compound  system  functional  remark  result
(111) face of TiN with NH filling all positions of the missing next nitrogen layer  surface Ti atom (bonded to 3 N, and to 2 F of the adsorbate; 0.9 Å above the adsorbate-free surface's top heavy atom) beside reacted SF6 (split into F4S (with no bond to the surface) and 2 × F (on Ti)), areal coverage of 1.08 per square nanometer  r2SCAN on r2SCAN+rVV10 geometries  an idealized termination; other products may be lower  Bader charge of Ti (ground state) 2.23 e; Bader charge of Ti (with the core hole, counting its charge) 1.90 e
anatase TiO$_{2}$(001) hydroxylated to 4.7 terminal OH groups/nm²  surface Ti atom (bonded to 5 O, and to O of the adsorbate; 1.5 Å below the adsorbate-free surface's top heavy atom) beside the adsorbed product of the step O-TiBr3* + H2O → O-TiBr2(OH)* + HBr (earlier: TiBr4 binds at O-H and loses Br as HBr), areal coverage of 0.78 per square nanometer  r2SCAN on r2SCAN+rVV10 geometries  the real surface's full reconstruction is left out; the product may have lower forms  Bader charge of Ti (ground state) 2.35 e